DFT results

With r2SCAN meta-GGA, we obtain for the 99Ru Mössbauer spectrum of LaMgO6RaRu [I-4, no. 82] a Ru isomer shift δ (vs. Ru metal) of 0.03 mm/s, a ruthenium nuclear quadrupole coupling e²Qq of -0.06 mm/s, a V_zz at the Ru nucleus of -0.77 ×10²¹ V/m² and a quadrupole asymmetry parameter for ruthenium of 0.12.
Calculations on the 99Ru Mössbauer spectrum of Ru4ScSn3 [I4/mmm, no. 139] with r2SCAN meta-GGA yield a Ru isomer shift δ (vs. Ru metal) of -0.68 mm/s, a ruthenium nuclear quadrupole coupling e²Qq of 0.07 mm/s, a V_zz at the Ru nucleus of 0.90 ×10²¹ V/m² and a quadrupole asymmetry parameter for ruthenium of 0.07.
Calculations on the 99Ru Mössbauer spectrum of La4Ni2Ru [I-42d] with r2SCAN meta-GGA yield a Ru isomer shift δ (vs. Ru metal) of 0.25 mm/s, a ruthenium nuclear quadrupole coupling e²Qq of -1.01 mm/s, a V_zz at the Ru nucleus of -13.0 ×10²¹ V/m² and a quadrupole asymmetry parameter for ruthenium of 0.00.
With r2SCAN meta-GGA, we obtain for the 99Ru Mössbauer spectrum of AlNbRu2 [P4/mmm, no. 123] a Ru isomer shift δ (vs. Ru metal) of -0.24 mm/s, a ruthenium nuclear quadrupole coupling e²Qq of -0.32 mm/s, a V_zz at the Ru nucleus of -4.19 ×10²¹ V/m² and a quadrupole asymmetry parameter for ruthenium of 0.34.
With r2SCAN+rVV10, we obtain for the 99Ru Mössbauer spectrum of Br3Ir2La6Ru [C2/m, no. 12] a Ru isomer shift δ (vs. Ru metal) of 0.53 mm/s, a ruthenium nuclear quadrupole coupling e²Qq of -0.53 mm/s, a V_zz at the Ru nucleus of -6.81 ×10²¹ V/m² and a quadrupole asymmetry parameter for ruthenium of 0.07.
With r2SCAN meta-GGA, we obtain for the 99Ru Mössbauer spectrum of Ir6MgRu [P4/mmm, no. 123] a Ru isomer shift δ (vs. Ru metal) of -0.16 mm/s, a ruthenium nuclear quadrupole coupling e²Qq of -0.05 mm/s, a V_zz at the Ru nucleus of -0.67 ×10²¹ V/m² and a quadrupole asymmetry parameter for ruthenium of 0.00.
Calculations on the 99Ru Mössbauer spectrum of FeNiRuV [Pmmm, no. 47] with r2SCAN meta-GGA yield a Ru isomer shift δ (vs. Ru metal) of 0.07 mm/s, a ruthenium nuclear quadrupole coupling e²Qq of -0.50 mm/s, a V_zz at the Ru nucleus of -6.47 ×10²¹ V/m² and a quadrupole asymmetry parameter for ruthenium of 0.04.
With r2SCAN+rVV10, we obtain for the 99Ru Mössbauer spectrum of La3RuTe [Pnma] a Ru isomer shift δ (vs. Ru metal) of 0.29 mm/s, a ruthenium nuclear quadrupole coupling e²Qq of 1.17 mm/s, a V_zz at the Ru nucleus of 15.1 ×10²¹ V/m² and a quadrupole asymmetry parameter for ruthenium of 0.06.
Calculations on the 99Ru Mössbauer spectrum of Ge2MnRuSr [I-4m2, no. 119] with r2SCAN meta-GGA yield a Ru isomer shift δ (vs. Ru metal) of -0.43 mm/s, a ruthenium nuclear quadrupole coupling e²Qq of 0.00 mm/s, a V_zz at the Ru nucleus of 0.045 ×10²¹ V/m² and a quadrupole asymmetry parameter for ruthenium of 0.00.
Calculations on the 99Ru Mössbauer spectrum of Pd12Pt3Ru [P4/mmm, no. 123] with r2SCAN meta-GGA yield a Ru isomer shift δ (vs. Ru metal) of -0.29 mm/s, a ruthenium nuclear quadrupole coupling e²Qq of 0.05 mm/s, a V_zz at the Ru nucleus of 0.64 ×10²¹ V/m² and a quadrupole asymmetry parameter for ruthenium of 0.00.
With r2SCAN meta-GGA, we obtain for the 99Ru Mössbauer spectrum of IrNi2Ru [I-4m2, no. 119] a Ru isomer shift δ (vs. Ru metal) of -0.05 mm/s, a ruthenium nuclear quadrupole coupling e²Qq of -0.02 mm/s, a V_zz at the Ru nucleus of -0.20 ×10²¹ V/m² and a quadrupole asymmetry parameter for ruthenium of 0.00.
With r2SCAN meta-GGA, we obtain for the 99Ru Mössbauer spectrum of B2HoRu [Pnma, no. 62] a Ru isomer shift δ (vs. Ru metal) of -0.19 mm/s, a ruthenium nuclear quadrupole coupling e²Qq of 0.49 mm/s, a V_zz at the Ru nucleus of 6.38 ×10²¹ V/m² and a quadrupole asymmetry parameter for ruthenium of 0.79.